Within r2SCAN meta-GGA, a Ga atom (bonded to 4 O; 3.41 Å from the defect) at an O vacancy holding two H (charge 0; as two H on metals; the missing O was bonded to 3 In and 1 Ga; nearest metals Ga at 1.9 Å, In at 2.3 Å, In at 2.4 Å, In at 2.8 Å and In at 3.6 Å) in amorphous InGaZnO4 of low density (5.53 g/cm³) (remark: such values missed their lab check; a learned potential made the glass; includes a lasting rearrangement of the glass) is found to have a ⁷¹Ga quadrupolar coupling constant C_Q of -11.9 MHz and an EFG asymmetry parameter η of 0.21.